First-principles data

| Crystal | Symmetry | System | lab value | Method | Remark | Result |
|---|---|---|---|---|---|---|
| Ca₂ScRu₂ | I4/mmm | - | - | r²SCAN | - | ΔHf -0.05 eV/atom |
| Y₄SbTe₄ | I4/m | - | - | GGA-PBEsol | - | bulk modulus K 47 GPa |
| Mn7Ni2Al7 | P4/mmm | - | - | r²SCAN | - | ΔHf -0.36 eV/atom |
| RhSnSb | F4̄3m | (111)-oriented surface | - | RPBE | - | ΔE_CO* (RPBE) -0.75 eV |
| Pd₃B₂ | Ia3̄ | - | - | r²SCAN | - | volume per atom 12.8 Å3/atom |
| NiRu2Al3 | Cmmm | - | - | r²SCAN | - | spin polarization of the current (negative for minority spin) 0.00 %; lowest plasma frequency ωp along any direction 4.14 eV; intraband plasma frequency maximised over crystal directions 5.57 eV; resistivity–mean free path product 15.3 10⁻¹⁶ Ω m²; minimum ρλ over the transport axes 12.2 10⁻¹⁶ Ω m²; ρλ figure of merit along the least favorable axis 20.5 10⁻¹⁶ Ω m² |
| garnet-type Na₃Ga₃Te₂O₁₂ | - | - | - | r²SCAN | - | magnetic moment per atom 0.00 μB/atom |
| Sr₃HgIn₈I₃₂ | C2/m | - | - | HSE | - | calculated band gap 2.44 eV |
| Ni₁₃Pd₂Al₄Si | P4/m | - | - | r²SCAN | - | magnetic moment per atom 0.19 μB/atom |
| D023 TiAl₃ | I4/mmm | - | TiAl3 (D0_22, I4/mmm): density 3.369 g/cm³ | r²SCAN | - | crystallographic density Dx 3.44 g/cm^3; E_compound − E_competing phases -70 meV per atom; atomisation energy per atom 4.31 eV/atom; total DOS at the Fermi energy 0.32 per eV per atom |
| CeMgZr₃N₆ | R3m | (0001)-oriented surface | - | r²SCAN | - | surface energy σ 0.82 J/m2 |
| Nd₂Ni₂In | Cmmm | (111)-oriented surface, treated as non-magnetic | - | r²SCAN | - | surface energy σ 1.07 J/m2 |
| NaNi₂CoO₆ | Cm | (132̄)-oriented surface, treated as non-magnetic | - | r²SCAN+U+rVV10 | may be polar | surface energy σ 1.40 J/m2 |
| α-PbO2-type GeO₂ | - | - | - | r²SCAN+rVV10 | - | effective mass of electrons 0.25 m₀ |
| LuAlTe3 | Cmc21 | - | - | HSE06+D3 | - | calculated band gap 1.49 eV |
| Fe₄BP₂ | I4/mcm | compare: mixture | - | LDA against the same mixture relaxed again | - | LDA decomposition energy (compound minus competing-phase mixture) 109 meV per atom |
| Sr₅GdYAl(BO₃)₆ | P1 | - | - | r²SCAN | - | site magnetic moment (max.) 6.86 μ_B; μ_0M_s 0.00 T; energy by which FM order is favored over the best competing order -17 meV per magnetic atom |
| Li6Hg3Al4SiS14 | P3 | - | - | HSE | - | calculated minimum direct band gap 3.16 eV |
| Ge₁₂O₃N₁₄ | Cm | - | - | HSE | - | calculated band gap 3.70 eV |
| Pt₈AsTe₇ | R3m | - | - | r²SCAN | - | ΔHf -0.36 eV/atom |
| NaFePt₂ | Pnma | (101)-oriented surface | - | r²SCAN | - | surface energy σ 0.85 J/m2 |
| GeWO₄ | C2/m | - | - | HSE | - | calculated minimum direct band gap 1.62 eV; calculated band-gap energy (incl. SOC) 1.13 eV |
| YAu₃Zn₂ | Cmmm | - | - | r²SCAN | - | volume per atom 18.6 Å3/atom |
| kuramite Cu₃SnS₄ | - | - | - | r²SCAN | - | magnetic moment per atom 0.00 μB/atom |